DFT results

With optB88-vdW, we obtain for the neutral Ga vacancy (V_Ga) in AgCu2GaS4 (Pmn21) (32-atom simulation cell, with respect to the elemental phases) (remark: doubtful: it includes the strain energy of another functional's geometry) a defect formation energy of 3.5 eV.
With hybrid DFT (HSE06), we obtain for LaAg8Te6 (R-3) (remark: doubtful: it includes the strain energy of another functional's geometry) an energy of formation of -0.4 eV per atom.
With DFT-PBEsol, we obtain for a neutral Pd vacancy (next to 2 Au, 4 In and 6 Pd) in Pd5AuIn2 (I4/mmm) (32-atom cell, from the pure elements) a defect formation energy of 1.3 eV.
With DFT-PBEsol, we obtain for W7Mo (P-4m2) a density of states within about 0.4 eV of the Fermi level of 0.469 states/eV per atom.